LaBi$_2$Cu$_2$O$_4$S$_2$ (#139)
functional: r2SCAN+rVV10
field gradient Vzz (O): 7.59 ×10²¹ V/m²
field gradient's asymmetry (O): 0.97
quadrupole coupling size (O): 4.70 MHz
highest NQR line (O): 1.25 MHz
field gradient Vzz (S): -3.57 ×10²¹ V/m²
field gradient's asymmetry (S): 0.00

SrHI2 (C2/m)
functional: r2SCAN+rVV10
distance to the next valence band: 0.22 eV

Cs$_2$Cu$_3$HfF$_{12}$ (#166)
functional: r2SCAN+U
quadrupole coupling size (Cu): 119 MHz
highest NQR line (Cu): 59.6 MHz
field gradient Vzz (Hf): 7.42 ×10²¹ V/m²
field gradient's asymmetry (Hf): 0.02
quadrupole coupling size (Hf): 604 MHz
highest NQR line (Hf): 129 MHz

Sc$_4$Se$_3$S$_2$ (#12)
functional: DFT-r2SCAN
elastic constant (C11): 107 GPa
elastic constant (C12): 46.7 GPa
elastic constant (C13): 33.8 GPa
elastic constant (C22): 137 GPa
elastic constant (C23): 28.8 GPa
elastic constant (C33): 138 GPa